DFT results

GW (G0W0 from PBE) predicts that 2H-NbS2 has an average DOS within approximately ±0.2 eV of the Fermi level of 0.873 states/eV per atom.
PBEsol predicts that In2Al4P3As3 (space group P3m1) has a lowest zone-center optical phonon frequency (negative if imaginary) of 34.65 cm^-1.